Calculated properties

crystal & space group & system & functional & remark & result \\
\hline
MgY3Cu8 & No. 8 & - & HSE06 & - & average DOS within approximately ±0.4 eV of the Fermi level 0.477 states/eV per atom \\
ScPdNi4 & No. 216 & neutral Ni-on-Pd antisite defect, 24 atoms per supercell & PBEsol & - & average DOS within approximately ±0.4 eV of the Fermi level 1.395 states/eV per atom \\
Pt3In2 & P63/mmc & Y substituting for Pt, 1 in 24 & HISS & - & average DOS within approximately ±0.4 eV of the Fermi level 0.205 states/eV per atom \\
TiNi2Al5 & No. 139 & neutral vacant Al site (13-fold site), 32 atoms per supercell & HSE06 & - & average DOS within approximately ±0.4 eV of the Fermi level 0.314 states/eV per atom \\
Pd2NiZn & No. 225 & Pt replacing Pd, 1-in-16 replacement & PBEsol & - & average DOS within approximately ±0.4 eV of the Fermi level 1.239 states/eV per atom; spin polarisation of the electronic states near the Fermi level -44.83 %; total magnetic moment per cell 4.645 Bohr magnetons; max. atomic spin moment ms 0.518 Bohr magnetons \\
Hf2Zr2TaS10 & P-3m1 & neutral O interstitial, 45-atom cell & r2SCAN-L & - & average DOS within approximately ±0.4 eV of the Fermi level 0.211 states/eV per atom \\
Pt2In3 & No. 164 & Ta replacing In (6-fold site), 1-in-18 replacement & HSE06 & - & average DOS within approximately ±0.4 eV of the Fermi level 0.245 states/eV per atom \\
2H-NbTe2 & P63/mmc & neutral Te-on-Nb antisite, 24-atom cell & r2SCAN+rVV10 & - & average DOS within approximately ±0.4 eV of the Fermi level 0.579 states/eV per atom \\
Mg3PdGa2Al3 & No. 157 & neutral vacant Mg site, 27 atoms per supercell & PBEsol & - & average DOS within approximately ±0.4 eV of the Fermi level 0.375 states/eV per atom \\
Y3Pd2Si3 & No. 11 & - & PBEsol & - & average DOS within approximately ±0.4 eV of the Fermi level 0.498 states/eV per atom \\
La3FeGa3Ge2 & P31m & neutral La interstitial, 27-atom cell & PBEsol & - & average DOS within approximately ±0.4 eV of the Fermi level 0.538 states/eV per atom \\
Mn & No. 63 & neutral B interstitial, 24 atoms per supercell & r2SCAN & - & average DOS within approximately ±0.4 eV of the Fermi level 1.140 states/eV per atom \\
LaPt4Pd & No. 187 & In replacing Pd, 1-in-6 replacement & SG4 & - & average DOS within approximately ±0.4 eV of the Fermi level 0.680 states/eV per atom \\
Mo2CuAl9 & P312 & neutral Mo vacancy (next to 12 Al), 36-atom cell & r2SCAN+SOC & - & average DOS within approximately ±0.4 eV of the Fermi level 0.437 states/eV per atom \\
Fe5Pt3 & No. 65 & neutral vacant Fe site (site 3 of 3), 32 atoms per supercell & OFR2 & - & average DOS within approximately ±0.4 eV of the Fermi level 0.811 states/eV per atom; spin polarisation of the electronic states near the Fermi level -52.94 %; total magnetic moment per cell 60.24 Bohr magnetons; max. atomic spin moment ms 3.013 Bohr magnetons \\
Ca2Al3Si4 & No. 4 & - & r2SCAN & - & average DOS within approximately ±0.4 eV of the Fermi level 0.328 states/eV per atom \\
In7Sn5 & No. 25 & Al replacing Sn (next to 6 In and 6 Sn), dopant: Al, 10% & r2SCAN+SOC & doubtful & average DOS within approximately ±0.4 eV of the Fermi level 0.409 states/eV per atom \\
Li2UN2 & No. 164 & P replacing N, 1-in-18 replacement & PBEsol & - & average DOS within approximately ±0.4 eV of the Fermi level 0.857 states/eV per atom; spin polarisation of the electronic states near the Fermi level 52.55 %; total magnetic moment per cell 15.11 Bohr magnetons; max. atomic spin moment ms 1.284 Bohr magnetons \\
Nb5As4 & No. 87 & Ta replacing Nb (12-fold site), 1-in-15 replacement & r2SCAN & - & average DOS within approximately ±0.4 eV of the Fermi level 0.402 states/eV per atom \\
Ca5Mg & No. 189 & neutral Mg self-interstitial, 36 atoms per supercell & HSE06 & - & average DOS within approximately ±0.4 eV of the Fermi level 0.828 states/eV per atom \\
Sc3S4 & No. 65 & P replacing S (4-fold site), dopant: P, 12.5% & BEEF-vdW & - & average DOS within approximately ±0.4 eV of the Fermi level 0.203 states/eV per atom \\
Ti2TaMoS8 & No. 44 & neutral Ta-on-Ti antisite defect, 24 atoms per supercell & HSE06+D3(BJ) & - & average DOS within approximately ±0.4 eV of the Fermi level 0.366 states/eV per atom \\
TiReMoS3Se3 & No. 8 & - & v2-sregTM & - & average DOS within approximately ±0.4 eV of the Fermi level 0.177 states/eV per atom \\
RuSb & Pnma & (010) surface, 5.7 Å film & HSE06 & - & average DOS within approximately ±0.4 eV of the Fermi level 0.634 states/eV per atom \\
YSc4Pd5 & No. 123 & - & r2SCAN & - & average DOS within approximately ±0.4 eV of the Fermi level 0.614 states/eV per atom \\
Sc2PtPd & No. 123 & Mn replacing Sc, 1-in-16 replacement & PBEsol & - & average DOS within approximately ±0.4 eV of the Fermi level 0.653 states/eV per atom; spin polarisation of the electronic states near the Fermi level -3.85 %; total magnetic moment per cell 4.467 Bohr magnetons; max. atomic spin moment ms 4.049 Bohr magnetons \\
CrSnO2 & R-3m & S substituting for O, 1 in 14 & HISS & - & average DOS within approximately ±0.4 eV of the Fermi level 0.101 states/eV per atom; spin polarisation of the electronic states near the Fermi level -2.11 %; total magnetic moment per cell 20.85 Bohr magnetons; max. atomic spin moment ms 2.649 Bohr magnetons \\
Fe4RhNi3 & No. 51 & - & r2SCAN & - & average DOS within approximately ±0.4 eV of the Fermi level 0.764 states/eV per atom; spin polarisation of the electronic states near the Fermi level -61.55 %; max. atomic spin moment ms 3.115 Bohr magnetons \\
HfZr5N3 & No. 65 & neutral vacant Hf site, 36 atoms per supercell & HISS & - & average DOS within approximately ±0.4 eV of the Fermi level 0.406 states/eV per atom \\
CaIr2Si & No. 141 & Pb replacing Si, 1-in-8 replacement & r2SCAN+SOC & - & average DOS within approximately ±0.4 eV of the Fermi level 0.434 states/eV per atom \\
In3As2Sb & No. 164 & - & LDA & - & average DOS within approximately ±0.4 eV of the Fermi level 0.485 states/eV per atom \\
Al3BN2P2 & P3m1 & neutral O interstitial, 32-atom cell & r2SCAN-L & - & average DOS within approximately ±0.4 eV of the Fermi level 0.080 states/eV per atom \\